Calculated properties

Calculations on α-LiGaO₂ with PET-OMAD-S (machine-learned potential) yield a bulk modulus of 131 GPa. With DFT (PBEsol), we obtain for trigonal SrGaGeH [P3m1] a bulk modulus of 53 GPa. Calculations on cubic Mo₃Ni intermetallic [Pm-3m] with DFT (PBEsol) yield a bulk modulus of 264 GPa. With SevenNet-l3i5 (machine-learned potential), we obtain for tetragonal hafnium zirconium niobium nitride HfZr₂NbN₄ [I-4m2] a bulk modulus of 265 GPa.